Task: estimate the r2SCAN+rVV10 result for layered hexagonal (held flat) AlN with Y on 8.33% of the cation sites (clamped to the wurtzite phase's (0001) plane at +3% biaxial strain, one quasi-random Al44Y4N48 cell).
Answer: effective number of nearest neighbors of Al 4.0, mean interatomic distance from Al to its bonded neighbors 1.903 Å, effective number of nearest neighbors of Y 4.8, mean interatomic distance from Y to its bonded neighbors 2.179 Å, effective number of nearest neighbors of N 3.9 and mean interatomic distance from N to its bonded neighbors 1.911 Å